Q: What does PET-MAD-S 1.6 (machine-learned potential) give for zinc-blende MgSe (#216) (sheared by +3.6% between the [001] and [110] axes)?
A: The elastic strain energy is 2.899 meV per atom and the shearing stress (τ) is 0.954 GPa.